r²SCAN+rVV10 predicts that ZrCp(NMe2)3 adsorbed on bare Ti(0001) (coverage 0.84 per nm², intact) (remark: the slab's magnetism is unchecked; the slab's magnetism is probably much exaggerated; at best metastable, as a reacted form is lower in r2SCAN+rVV10) has a work function change upon adsorption of -0.93 eV and a magnitude of the net Hirshfeld spin moment on the adsorbate of 0.31 Bohr magnetons.